Computed values

r²SCAN+rVV10 predicts that polar o-HfO₂ (100) (bulk Pmn2_1, free-standing slab, 8 cation layers) (Miller indices referred to a 3.4 × 5.1 × 3.8 Å cell, clean surface) (remark: not checked against measurements) has an interlayer spacing between cation layers 1 and 2 (numbered from the surface, averaged over both faces) of 1.338 Å, an interlayer spacing between cation layers 2 and 3 (numbered from the surface, averaged over both faces) of 1.938 Å, an interlayer spacing between cation layers 3 and 4 (numbered from the surface, averaged over both faces) of 1.567 Å and an interlayer spacing between cation layers 4 and 5 (numbered from the surface, averaged over both faces) of 1.816 Å. r²SCAN+rVV10 predicts that a vacuum-separated ZrO₂ (001) slab containing 6 cation planes and constructed from the non-centrosymmetric orthorhombic structure (space group Pca2_1) ([001] polar axis, NH groups replacing oxygen one for one, 1 per 27 Å² on each face, face polarity from the unrelaxed cut) (remark: not checked against measurements; the film left that phase as it relaxed, and what it became depends on the search) has a d_1,2 (cation layers numbered from the P+ surface) of 2.643 Å, a d_2,3 (cation layers numbered from the P+ surface) of 2.651 Å, a d_3,4 (cation layers numbered from the P+ surface) of 2.645 Å, a d_4,5 (cation layers numbered from the P+ surface) of 2.651 Å and a d_5,6 (cation layers numbered from the P+ surface) of 2.643 Å.